Computed values

| compound | symmetry | case | theory | Bader charge of O [e] | Bader volume of O [Å³] |
|---|---|---|---|---|---|
| SiTi | Pnma | V_Ti–O complex, 1 Si and 2 Ti around the oxygen atom | DFT (r2SCAN) | -1.46 | 11.4 |